Calculations on the Mn_Cu-H_i pair in copper (Fm-3m, no. 225) (supercell size: 108 sites) with PBEsol on rescaled r2SCAN geometries (remark: not checked against measurements) yield an Eb of the most stable configuration found (Eb > 0 for attraction) of 0.050 eV.